Simulation summary

Calculations on the reaction Rh(CH2CHCHCH2)(Cp)* → Rh(CH2CHCHCH2)* + (Cp)* on Rh(111) precovered with 1.9 (Cp) per nm² (1.57 nm² cell) with harmonic transition-state theory on r²SCAN+rVV10//rev-vdW-DF2 (remark: the same calculation in rev-vdW-DF2 missed its lab check on clean surfaces' barriers; no saddle, as the path falls straight to the products; the slab's lower magnetic state isn't used; may be too fast, as any rise to the separated fragments isn't counted) yield a log10(reaction probability per collision from the gas) at 300 °C, site blocking by the layer ignored of 0.0.

Calculations on the reaction Al(C2H5)2(EtCp)* → Al(C2H5)(EtCp)* + C2H5* on Al-terminated Ni2Al3(10-11) with harmonic transition-state theory on r²SCAN+rVV10//rev-vdW-DF2 (remark: the same calculation in rev-vdW-DF2 missed its lab check on barriers) yield a log₁₀ of the surface reaction probability per collision from the gas phase at 300 °C of 0.0.

With harmonic transition-state theory on RPBE//rev-vdW-DF2, we obtain for the elementary step SiH3CH3* → SiH2CH3* + H* on RuSi(110) (CsCl structure, Ru/Si termination) precovered with 14.4 Si nm⁻² (0.97 nm² cell) a log₁₀ of the surface reaction probability per collision from the gas phase at 300 °C of -13.0.

With harmonic transition-state theory on RPBE//rev-vdW-DF2, we obtain for the elementary step NiCl2* → NiCl* + Cl* on δ-phase Ni2Si(100) in the b < a < c axis setting (Ni termination) with O pre-adsorbed at 9.6 per nm² (1.05 nm² cell) (remark: the layer has a lower arrangement that the search missed; the barrier may be too high, as the path starts above the reactants' lowest state; the surface itself rearranges; the layer rearranges into a higher form than its reference, and a lower one may exist; may include a further rebuilding of the surface; the saddle is mainly another motion than the bond's breaking) a log10(reaction probability per collision from the gas) at 300 °C, site blocking by the layer ignored of 0.0.

With harmonic transition-state theory on RPBE//rev-vdW-DF2, we obtain for HCOOH(ads) → COOH(ads) + H(ads) on Ru(0001) at a CH2CHCHCH2 precoverage of 2.0 nm⁻² (1.02 nm² cell) (remark: any barrier to entering the layer is left out) a log10(reaction probability per collision from the gas) at 300 °C, site blocking by the layer ignored of -8.4.

With harmonic transition-state theory on rev-vdW-DF2, we obtain for the reaction SiH3N(CH3)2* → N(CH3)2* + SiH3* on Si-terminated MnP-type RhSi(011) (axes b < a < c) precovered with 3.8 CH2CHCH2 per nm² (1.58 nm² cell) (remark: this method missed its lab check on clean surfaces' barriers; the layer has a lower arrangement that the search missed; the layer rearranges into a higher form than its reference, and a lower one may exist; any barrier to entering the layer is left out; only an estimate, as no saddle converged; may be too fast, as any rise to the separated fragments isn't counted) a log10(reaction probability per collision from the gas) at 300 °C, site blocking by the layer ignored of -1.8.

With harmonic transition-state theory on rev-vdW-DF2, we obtain for Mo(acac)3* -> Mo(CH3C(O)CC(CH3)O)(acac)2* + H* on Mo(110), CH3 precoverage 4.6 per nm² (1.75 nm² cell, acac: acetylacetonate) (remark: this method missed its lab check on clean surfaces' barriers; any barrier to entering the layer is left out; may be too fast, as any rise to the separated fragments isn't counted) a log10(reaction probability per collision from the gas) at 300 °C, site blocking by the layer ignored of 0.0.

Calculations on the reaction H2* → 2 H* on Ir(211) precovered with 2.2 (Cp) per nm² (1.82 nm² cell) with harmonic transition-state theory on r²SCAN+rVV10//rev-vdW-DF2 (remark: the same calculation in rev-vdW-DF2 missed its lab check on clean surfaces' barriers; any barrier to entering the layer is left out; the saddle is mainly another motion than the bond's breaking) yield a log10(reaction probability per collision from the gas) at 300 °C, site blocking by the layer ignored of -0.7.

With harmonic transition-state theory on r²SCAN+rVV10//rev-vdW-DF2, we obtain for SiH2I2* → SiHI2* + H* on CoSi(100) (Co/Si-terminated) with 0.6 nm⁻² of preadsorbed 1,4-diisopropyl-1,4-diazabutadiene (1.56 nm² cell, iPr-dad: 1,4-diisopropyl-1,4-diazabutadiene) (remark: the same calculation in rev-vdW-DF2 missed its lab check on clean surfaces' barriers; the slab's lower magnetic state isn't used) a log10(reaction probability per collision from the gas) at 300 °C, site blocking by the layer ignored of 0.0.

With harmonic transition-state theory on RPBE//rev-vdW-DF2, we obtain for the reaction Sc(acac)3* → Sc(acac)2* + acac* on Al/Sc-terminated Al3Sc(111) precovered with 6.9 H per nm² (2.03 nm² cell, acac: acetylacetonate) (remark: the search may have missed a lower arrangement of the layer; DFT didn't follow the whole path; may be too fast, as any rise to the separated fragments isn't counted) a log10(reaction probability per collision from the gas) at 300 °C, site blocking by the layer ignored of -28.2.

With harmonic transition-state theory on optB88-vdW//rev-vdW-DF2, we obtain for the reaction AlH3(N(CH3)3)* → AlH2(N(CH3)3)* + H* on Al-terminated Al3Ta(110) precovered with 5.7 I per nm² (1.4 nm² cell) (remark: the same calculation in rev-vdW-DF2 missed its lab check on clean surfaces' barriers; the layer rearranges into a higher form than its reference, and a lower one may exist; any barrier to entering the layer is left out; may be too fast, as any rise to the separated fragments isn't counted) a log10(reaction probability per collision from the gas) at 300 °C, site blocking by the layer ignored of 0.0.

Calculations on Si2Cl6* → SiCl2SiCl3* + Cl* on Si-terminated C54-TiSi2(111) with 8.8 Br/nm² preadsorbed (1.36 nm² cell) with harmonic transition-state theory on RPBE//rev-vdW-DF2 (remark: the layer has a lower arrangement that the search missed; the barrier may be too high, as the path starts above the reactants' lowest state; the surface itself rearranges; counts from the reactant's rearranged layer; the top may be too high, as its layer is in a higher form than the reactant's; the search may have missed a lower arrangement of the layer; may include a further rebuilding of the surface; the layer is metastable; the barrier may be too low, as DFT didn't follow the whole path; may be too fast, as any rise to the separated fragments isn't counted) yield a log10(reaction probability per collision from the gas) at 300 °C, site blocking by the layer ignored of -41.2.

Calculations on the reaction Co(tmeda)Cl2* → Co(CH3N(CH3)CH2CHN(CH3)CH3)Cl2* + H* on Si-terminated CoSi2(111) precovered with 6.1 I per nm² (1.49 nm² cell, tmeda: tetramethylethylenediamine) with harmonic transition-state theory on rev-vdW-DF2 (remark: this method missed its lab check on clean surfaces' barriers; the barrier may be too high, as the path starts above the reactants' lowest state; the layer rearranges into a higher form than its reference, and a lower one may exist; the search may have missed a lower arrangement of the layer; may be too fast, as any rise to the separated fragments isn't counted) yield a log10(reaction probability per collision from the gas) at 300 °C, site blocking by the layer ignored of -22.4.

With harmonic transition-state theory on rev-vdW-DF2, we obtain for the reaction AlH3(N(CH3)3)* → AlH2(N(CH3)3)* + H* on Al-terminated Al3Ti(110) precovered with 3.6 N(CH3)2 per nm² (1.4 nm² cell) (remark: this method missed its lab check on clean surfaces' barriers; the layer rearranges into a higher form than its reference, and a lower one may exist; any barrier to entering the layer is left out; may be too fast, as any rise to the separated fragments isn't counted) a log10(reaction probability per collision from the gas) at 300 °C, site blocking by the layer ignored of -3.0.

With harmonic transition-state theory on r²SCAN+rVV10//rev-vdW-DF2, we obtain for the reaction Cu(hfac)(vtms)* → Cu(hfac)* + vtms* on Al-terminated θ-CuAl2(001) precovered with 5.5 C2H5 per nm² (1.83 nm² cell, hfac: hexafluoroacetylacetonate, vtms: vinyltrimethylsilane, SiC5H12) (remark: the same calculation in rev-vdW-DF2 missed its lab check on clean surfaces' barriers; the surface itself rearranges; no saddle was found on the path; may be too fast, as any rise to the separated fragments isn't counted) a log10(reaction probability per collision from the gas) at 300 °C, site blocking by the layer ignored of -7.6.

Calculations on the dissociation of SiH3N(CH3)2* into N(CH3)2* and SiH3* on the Si-terminated NiSi2(111) slab precovered by CH2CHCH2 at 5.2 per nm² (1.15 nm² cell) with harmonic transition-state theory on optB88-vdW//rev-vdW-DF2 (remark: the same calculation in rev-vdW-DF2 missed its lab check on clean surfaces' barriers; the layer has a lower arrangement that the search missed; the barrier may be too high, as the path starts above the reactants' lowest state; the surface itself rearranges; the search may have missed a lower arrangement of the layer; the path may rise further; only an estimate, as no saddle converged; may be too fast, as any rise to the separated fragments isn't counted) yield a log10(reaction probability per collision from the gas) at 300 °C, site blocking by the layer ignored of -23.2.

With harmonic transition-state theory on r²SCAN+rVV10//rev-vdW-DF2, we obtain for the reaction SiH3Cl* → SiH2Cl* + H* on Si-terminated IrSi(011) (axes b < a < c) precovered with 4.4 PF3 per nm² (1.57 nm² cell) (remark: the same calculation in rev-vdW-DF2 missed its lab check on clean surfaces' barriers; any barrier to entering the layer is left out) a log10(reaction probability per collision from the gas) at 300 °C, site blocking by the layer ignored of -2.1.

With harmonic transition-state theory on r²SCAN+rVV10//rev-vdW-DF2, we obtain for the decomposition of MoF6* to MoF5* + F* over silicon-terminated tetragonal MoSi2(112) with preadsorbed hydrogen (7.3 atoms/nm²) (1.24 nm² cell) (remark: the same calculation in rev-vdW-DF2 missed its lab check on clean surfaces' barriers; the surface itself rearranges; the layer rearranges into a higher form than its reference, and a lower one may exist; any barrier to entering the layer is left out; the saddle is mainly another motion than the bond's breaking; may be too fast, as any rise to the separated fragments isn't counted) a log10(reaction probability per collision from the gas) at 300 °C, site blocking by the layer ignored of 0.0.

With harmonic transition-state theory on rev-vdW-DF2, we obtain for Al(C2H5)3* → Al(C2H5)2* + C2H5* on C2H5-precovered (3.9 nm⁻²) Al/Ir-terminated IrAl(110) (1.02 nm² cell) (remark: this method missed its lab check on clean surfaces' barriers; may be too fast, as any rise to the separated fragments isn't counted) a log10(reaction probability per collision from the gas) at 300 °C, site blocking by the layer ignored of -0.5.

Calculations on the dissociation of SiCl4* into SiCl3* and Cl* on the Si-terminated NbSi2(10-12) surface precovered with 13.7 Si atoms/nm² (1.53 nm² cell) with harmonic transition-state theory on RPBE//rev-vdW-DF2 (remark: the layer has a lower arrangement that the search missed; may be too fast, as any rise to the separated fragments isn't counted) yield a log₁₀ of the surface reaction probability per collision from the gas phase at 300 °C of -11.2.

With harmonic transition-state theory on optB88-vdW//rev-vdW-DF2, we obtain for the reaction Ni(iPr-amd)2* → Ni(iPr-amd)* + iPr-amd* on Ni/Si-terminated NiSi(111) precovered with 3.9 Cl per nm² (1.54 nm² cell, iPr-amd: N,N'-diisopropylacetamidinate) (remark: the same calculation in rev-vdW-DF2 missed its lab check on clean surfaces' barriers; the saddle has no imaginary mode on a rigid slab; the layer rearranges into a higher form than its reference, and a lower one may exist; the search may have missed a lower arrangement of the layer; may be too fast, as any rise to the separated fragments isn't counted) a log10(reaction probability per collision from the gas) at 300 °C, site blocking by the layer ignored of 0.0.

With harmonic transition-state theory on RPBE//rev-vdW-DF2, we obtain for the surface reaction AlCl3* → AlCl2* + Cl* on NiAl (110), Al/Ni-terminated, carrying 3.7 Cp per nm² beforehand (1.64 nm² cell) (remark: the saddle has no imaginary mode on a rigid slab; any barrier to entering the layer is left out; may be too fast, as any rise to the separated fragments isn't counted) a log10(reaction probability per collision from the gas) at 300 °C, site blocking by the layer ignored of -19.2.

Calculations on the reaction SiH3N(CH3)2* → N(CH3)2* + SiH3* on Si-terminated PtSi(011) (axes b < a < c) precovered with 3.8 CH3 per nm² (1.58 nm² cell) with harmonic transition-state theory on optB88-vdW//rev-vdW-DF2 (remark: the same calculation in rev-vdW-DF2 missed its lab check on clean surfaces' barriers; any barrier to entering the layer is left out; may be too fast, as any rise to the separated fragments isn't counted) yield a log10(reaction probability per collision from the gas) at 300 °C, site blocking by the layer ignored of -0.6.